| Compound | System | Functional | Remark | Reaction energy per added molecule (on going from 3.72 to 4.35 per nm², negative if favourable) [eV] |
|---|---|---|---|---|
| bare (110)-oriented tantalum surface | ordered monolayer of the thiol C7H8S (R-SH → RS* + ½ H2, R = benzyl) | BEEF-vdW on rev-vdW-DF2 geometries | not checked against measurements; a small difference, which magnifies errors; at one density or more, a packing with broken molecules is lower, so the layer may not last; at one density or more, a ring has leant over, and binds through its carbons | -2.1 |